Computed values

| Formula | Symmetry | System | Functional | Total magnetic moment per atom [μ_B/atom] |
|---|---|---|---|---|
| Ni9Cu2Ag | C2/m | - | hybrid DFT (HSE06) | 0.67 |
| VPbO2 | R-3m | uniaxially strained by +3% along [1-100] | r2SCAN+SOC | 0.46 |
| SmLa2O4Br | P4/mmm | - | hybrid DFT (HSE06) | 0.62 |
| Co8Sn | I4/mmm | - | SOGGA | 1.25 |
| BaIrCl6 | R-3m | - | DFT-PBEsol | 0.10 |
| CrRh4 | I4/m | +0.5% uniaxial strain along [100] | AM05+SOC | 0.31 |
| Hf3VN | Pm-3m | constrained to the Hf3TiN lattice | DFT-PBEsol | 0.00 |
| CaAuMnSi2 | I-4m2 | - | DFT (r2SCAN) | 0.80 |